First-principles data

Formula  Symmetry  System  Method  Remark  Result
Cd2SnPbP3Bi  P1  -  r2SCAN meta-GGA  -  density 6.117 g cm⁻³; mean nearest-neighbor separation 2.606 Å; length of lattice vector a 6.093 Å; cell length b 6.228 Å; lattice parameter c 7.470 Å; mean bond length between the Bi site and its 4 nearest neighbours 2.891 Å
Hg2Cd2S3Te  Cm, monoclinic  same cell size and shape as Hg2Zn2S3Te  r2SCAN meta-GGA  doubtful: the cells may differ in a second way, such as a distortion that only some of them made, so their differences needn't come from the stated change  threshold energy for strong absorption (10 per micrometer) 2.351 eV; power reflection coefficient at 589 nm 24.85 %; 589 nm refractive index 2.928; optical extinction coefficient at a wavelength of 589 nm 0.394; 193 nm refractive index 2.114; optical extinction coefficient at a wavelength of 193 nm 1.844
Co2NiAl3 intermetallic  P4/mmm, tetragonal  -  TM  -  density of states within about 0.2 eV of the Fermi energy 0.554 states/eV per atom
Pt5Ag intermetallic  P4/mmm, tetragonal  (100) in-plane biaxial strain of -0.8%  DFT-LDA  -  calculated Eg 0.0 eV
BaCuSn3 intermetallic  I4mm, tetragonal  -  SevenNet-l3i5 (machine-learned potential)  -  bulk elastic modulus 43 GPa
CuO2F  C2221, orthorhombic  -  SCAN+rVV10  -  density of states within about 0.2 eV of the Fermi energy 0.141 states/eV per atom
niobium molybdenum boride NbMoB2  Amm2, orthorhombic  -  vdW-DF-cx  -  density of states within about 0.2 eV of the Fermi energy 0.392 states/eV per atom; average Fermi velocity 5.489 10⁵ m/s
Ti4Mo3 intermetallic  Cm, monoclinic  -  HSE12  -  density of states within about 0.2 eV of the Fermi energy 0.674 states/eV per atom
MgCd3Se3Te  Pmm2, orthorhombic  (001) in-plane biaxial strain of -1%  r2SCAN meta-GGA  -  maximum first-shell bond length around cadmium 2.996 Å; ε⊥ (normal to the (001) plane) 0.819 %
Ta4VWMn2 intermetallic  P4/mmm, tetragonal  -  r2SCAN meta-GGA  -  volume 15 Å^3/atom
MgZr4In5  P4/mmm  -  DFT-LDA  -  density of states within about 0.2 eV of the Fermi energy 0.604 states/eV per atom
Pb4GeTe5  R-3m, rhombohedral  -  r2SCAN meta-GGA  -  formation energy per atom -0.4 eV atom⁻¹
bismuth dioxide (BiO2)  I41/amd, tetragonal  -  DFT (PBEsol)  -  formation energy per atom -1.0 eV atom⁻¹
barium magnesium cobalt phosphide BaMgCo5P2  P4/mmm, tetragonal  -  DFT (PBEsol)  doubtful  density of states within about 0.2 eV of the Fermi energy 1.120 states/eV per atom
CuZr intermetallic  Pm-3m, cubic  ε_[111] = +1.5%, uniaxial  DFT (PBEsol)  -  density of states within about 0.2 eV of the Fermi energy 1.355 states/eV per atom; average Fermi velocity 3.039 10⁵ m/s; energy relative to the unstrained structure 1.293 meV atom⁻¹; uniaxial normal stress (compression negative) 1.732 GPa
TaNbIr10 intermetallic  C2/m, monoclinic  -  PET-MAD-S 1.6 (machine-learned potential)  -  GH 185.9 GPa; Young's modulus (Voigt–Reuss–Hill average) 452.7 GPa; VRH Poisson's ratio 0.217; longitudinal wave velocity of the polycrystalline aggregate 4.993 km/s; aggregate shear-wave velocity VS 3.001 km/s; elastic Debye temperature θD 403.2 K